Compound & Symmetry & Case & Functional & Remark & Result \\
\hline
hexagonal La2O3 & P-3m1 & Al on La's site next to F on O's site, in its lowest form at each charge & DFT-HSE06 & not checked against measurements & formation energy change ΔE_form at the VBM for defect charge +1 and a -1.5% hydrostatic change in cell volume -33 meV; formation energy change ΔE_form at the VBM for defect charge +1 and a +1.5% hydrostatic change in cell volume 12 meV; ΔE_form (-2% biaxial strain, (001) plane, q = +1, EF at VBM) -445 meV; ΔE_form (+2% biaxial strain, (001) plane, q = +1, EF at VBM) 389 meV; ΔE_form (-1% strain, uniaxial stress ∥ [100], q = +1, EF at VBM, most stable orientation) -21 meV; ΔE_form (+1% strain, uniaxial stress ∥ [100], q = +1, EF at VBM, most stable orientation) 12 meV \\
ZB InP & - & complex of B on the In site and an interstitial H atom (B_In–H_i), lowest-energy structure taken separately for each charge & DFT-HSE06 & - & formation energy change ΔE_form at the VBM for defect charge +1 and a -1.5% hydrostatic change in cell volume -107 meV; formation energy change ΔE_form at the VBM for defect charge +1 and a +1.5% hydrostatic change in cell volume 99 meV; change in defect formation energy at -2% biaxial strain in the (001) plane, most favorable orientation, charge state +1, Fermi level at the VBM -70 meV; change in defect formation energy at +2% biaxial strain in the (001) plane, most favorable orientation, charge state +1, Fermi level at the VBM 239 meV; ΔE_form (-1% strain, uniaxial stress ∥ [110], q = +1, EF at VBM, most stable orientation) -17 meV; ΔE_form (+1% strain, uniaxial stress ∥ [110], q = +1, EF at VBM, most stable orientation) 24 meV \\
cubic GaAs & - & interstitial Ru atom (Ru_i), lowest-energy structure taken separately for each charge & DFT-HSE06 & - & change in defect formation energy at -1.5% volumetric strain under hydrostatic deformation, charge state 0 61 meV; change in defect formation energy at +1.5% volumetric strain under hydrostatic deformation, charge state 0 -57 meV; change in defect formation energy at -2% biaxial strain in the (001) plane, most favorable orientation, charge state 0 87 meV; change in defect formation energy at +2% biaxial strain in the (001) plane, most favorable orientation, charge state 0 -95 meV; formation enthalpy change of the defect in charge state 0 with uniaxial loading along [110] to -1% strain, preferred orientation 21 meV; formation enthalpy change of the defect in charge state 0 with uniaxial loading along [110] to +1% strain, preferred orientation -23 meV \\
sapphire (Al2O3) & - & Na on the Al site (NaAl), lowest-energy structure taken separately for each charge & DFT-HSE06 & not checked against measurements & formation energy change ΔE_form at the VBM for defect charge -2 and a -1.5% hydrostatic change in cell volume 239 meV; formation energy change ΔE_form at the VBM for defect charge -2 and a +1.5% hydrostatic change in cell volume -239 meV; ΔE_form (-2% biaxial strain, (001) plane, q = -2, EF at VBM) 418 meV; ΔE_form (+2% biaxial strain, (001) plane, q = -2, EF at VBM) -882 meV; ΔE_form (-1% strain, uniaxial stress ∥ [100], q = -2, EF at VBM, most stable orientation) 72 meV; ΔE_form (+1% strain, uniaxial stress ∥ [100], q = -2, EF at VBM, most stable orientation) -157 meV \\
beta-Si3N4 & - & B on the Si site (BSi), lowest-energy structure taken separately for each charge & DFT-HSE06 & not checked against measurements & formation energy change ΔE_form at the VBM for defect charge -1 and a -1.5% hydrostatic change in cell volume -175 meV; formation energy change ΔE_form at the VBM for defect charge -1 and a +1.5% hydrostatic change in cell volume 167 meV; ΔE_form (-2% biaxial strain, (001) plane, q = -1, EF at VBM) -399 meV; ΔE_form (+2% biaxial strain, (001) plane, q = -1, EF at VBM) 341 meV; ΔE_form (-1% strain, uniaxial stress ∥ [100], q = -1, EF at VBM, most stable orientation) -62 meV; ΔE_form (+1% strain, uniaxial stress ∥ [100], q = -1, EF at VBM, most stable orientation) 48 meV \\
3C-Ag & - & Mn on a lattice site (MnAg) & DFT-PBEsol & this method missed its lab check & ΔEf at a hydrostatic volume change ΔV/V0 = -1.5% -19 meV; ΔEf at a hydrostatic volume change ΔV/V0 = +1.5% 17 meV; E_f(ε) − E_f(0) for biaxial strain ε = -2% in the (111) plane -33 meV; E_f(ε) − E_f(0) for biaxial strain ε = +2% in the (111) plane 26 meV; ΔE^f (σ ∥ [100], ε = -1%) -2 meV; ΔE^f (σ ∥ [100], ε = +1%) 1 meV \\
hexagonal GaN & - & complex of P on the N site and an interstitial H atom (P_N–H_i), lowest-energy structure taken separately for each charge & DFT-HSE06 & not checked against measurements & formation energy change ΔE_form at the VBM for defect charge -1 and a -1.5% hydrostatic change in cell volume 348 meV; formation energy change ΔE_form at the VBM for defect charge -1 and a +1.5% hydrostatic change in cell volume -339 meV; ΔE_form (-2% biaxial strain, (001) plane, q = -1, EF at VBM) 565 meV; ΔE_form (+2% biaxial strain, (001) plane, q = -1, EF at VBM) -692 meV; ΔE_form (-1% strain, uniaxial stress ∥ [100], q = -1, EF at VBM, most stable orientation) 57 meV; ΔE_form (+1% strain, uniaxial stress ∥ [100], q = -1, EF at VBM, most stable orientation) -134 meV \\
anatase TiO2 & - & complex of Al on the Ti site and N on the O site (AlTi–NO), lowest-energy structure taken separately for each charge & DFT-HSE06 & not checked against measurements & formation energy change ΔE_form at the VBM for defect charge +4 and a -1.5% hydrostatic change in cell volume 323 meV; ΔE_form (-2% biaxial strain, (001) plane, q = +4, EF at VBM) 38 meV; ΔE_form (-1% strain, uniaxial stress ∥ [100], q = +4, EF at VBM, most stable orientation) -59 meV \\
monoclinic HfO2 & No. 14 & complex of F on the O site and Si on the Hf site (FO–SiHf), lowest-energy structure taken separately for each charge & DFT-HSE06 & not checked against measurements & formation energy change ΔE_form at the VBM for defect charge +1 and a -1.5% hydrostatic change in cell volume -60 meV; formation energy change ΔE_form at the VBM for defect charge +1 and a +1.5% hydrostatic change in cell volume 37 meV; ΔE_form (-2% biaxial strain, (001) plane, q = +1, EF at VBM) -525 meV; ΔE_form (+2% biaxial strain, (001) plane, q = +1, EF at VBM) 264 meV; ΔE^f (q = +1, EF = Ev, σ ∥ [100], ε = -1%) -68 meV; ΔE^f (q = +1, EF = Ev, σ ∥ [100], ε = +1%) 66 meV \\
beta-Ga2O3 & C2/m & Cu on Ga's site, in its lowest form at each charge & DFT-HSE06 & the supercell may bias an open shell's anisotropy; not checked against measurements & change in defect formation energy at -1.5% volumetric strain under hydrostatic deformation, charge state 0 -18 meV; change in defect formation energy at +1.5% volumetric strain under hydrostatic deformation, charge state 0 16 meV; formation energy at -2% (001) biaxial strain relative to the unstrained crystal, q = 0 -47 meV; formation energy at +2% (001) biaxial strain relative to the unstrained crystal, q = 0 30 meV; formation energy change ΔE_form of the defect in charge state 0 (uniaxial stress ∥ [100], -1% strain) -6 meV; formation energy change ΔE_form of the defect in charge state 0 (uniaxial stress ∥ [100], +1% strain) 6 meV \\
Si-I & - & Se on a lattice site (SeSi), lowest-energy structure taken separately for each charge & DFT-HSE06 & - & formation energy change ΔE_form at the VBM for defect charge +2 and a -1.5% hydrostatic change in cell volume 52 meV; formation energy change ΔE_form at the VBM for defect charge +2 and a +1.5% hydrostatic change in cell volume -52 meV; ΔE_form (-2% biaxial strain, (001) plane, q = +2, EF at VBM) 267 meV; ΔE_form (+2% biaxial strain, (001) plane, q = +2, EF at VBM) 240 meV; ΔE^f (q = +2, EF = Ev, σ ∥ [110], ε = -1%) 166 meV; ΔE^f (q = +2, EF = Ev, σ ∥ [110], ε = +1%) 57 meV \\
theta-TaN & P-6m2 & Be on Ta's site & DFT-PBEsol & not checked against measurements & ΔEf at a hydrostatic volume change ΔV/V0 = -1.5% -110 meV; ΔEf at a hydrostatic volume change ΔV/V0 = +1.5% 92 meV; E_f(ε) − E_f(0) for biaxial strain ε = -2% in the (001) plane -322 meV; E_f(ε) − E_f(0) for biaxial strain ε = +2% in the (001) plane 162 meV; ΔE^f (σ ∥ [100], ε = -1%) -44 meV; ΔE^f (σ ∥ [100], ε = +1%) 41 meV \\
bixbyite In2O3 & Ia-3 & Bi on In's site, in its lowest form at each charge & DFT-HSE06 & not checked against measurements & formation energy change ΔE_form at the VBM for defect charge +2 and a -1.5% hydrostatic change in cell volume 69 meV; formation energy change ΔE_form at the VBM for defect charge +2 and a +1.5% hydrostatic change in cell volume -68 meV; change in defect formation energy at -2% biaxial strain in the (001) plane, most favorable orientation, charge state +2, Fermi level at the VBM 165 meV; change in defect formation energy at +2% biaxial strain in the (001) plane, most favorable orientation, charge state +2, Fermi level at the VBM -32 meV; ΔE_form (-1% strain, uniaxial stress ∥ [110], q = +2, EF at VBM, most stable orientation) 10 meV; ΔE_form (+1% strain, uniaxial stress ∥ [110], q = +2, EF at VBM, most stable orientation) -26 meV \\
wurtzite ZnO & P63mc & Co on Zn's site, in its lowest form at each charge & DFT-HSE06 & not checked against measurements & formation energy change ΔE_form at the VBM for defect charge +1 and a -1.5% hydrostatic change in cell volume 12 meV; formation energy change ΔE_form at the VBM for defect charge +1 and a +1.5% hydrostatic change in cell volume -12 meV; ΔE_form (-2% biaxial strain, (001) plane, q = +1, EF at VBM) 47 meV; ΔE_form (+2% biaxial strain, (001) plane, q = +1, EF at VBM) -55 meV; ΔE_form (-1% strain, uniaxial stress ∥ [100], q = +1, EF at VBM, most stable orientation) 18 meV; ΔE_form (+1% strain, uniaxial stress ∥ [100], q = +1, EF at VBM, most stable orientation) 6 meV \\
4H-SiC & No. 186 & complex of a C self-interstitial and an interstitial O atom (C_i–O_i), lowest-energy structure taken separately for each charge & DFT-HSE06 & not checked against measurements & change in defect formation energy at -1.5% volumetric strain under hydrostatic deformation, charge state 0 393 meV; change in defect formation energy at +1.5% volumetric strain under hydrostatic deformation, charge state 0 -380 meV; formation energy at -2% (001) biaxial strain relative to the unstrained crystal, q = 0 577 meV; formation energy at +2% (001) biaxial strain relative to the unstrained crystal, q = 0 -579 meV; formation enthalpy change of the defect in charge state 0 with uniaxial loading along [100] to -1% strain, preferred orientation 14 meV; formation enthalpy change of the defect in charge state 0 with uniaxial loading along [100] to +1% strain, preferred orientation -168 meV \\
InGaZnO4 & No. 10 & interstitial F atom (F_i), ordered cation arrangement, most stable geometry at each charge q & DFT-HSE06 & the same atoms are lower as another defect; the supercell may bias an open shell's anisotropy; not checked against measurements & formation energy change ΔE_form at the VBM for defect charge +1 and a -1.5% hydrostatic change in cell volume 211 meV; formation energy change ΔE_form at the VBM for defect charge +1 and a +1.5% hydrostatic change in cell volume -209 meV; ΔE_form (-2% biaxial strain, (001) plane, q = +1, EF at VBM) 326 meV; ΔE_form (+2% biaxial strain, (001) plane, q = +1, EF at VBM) -278 meV; ΔE^f (q = +1, EF = Ev, σ ∥ [100], ε = -1%) 52 meV; ΔE^f (q = +1, EF = Ev, σ ∥ [100], ε = +1%) -54 meV \\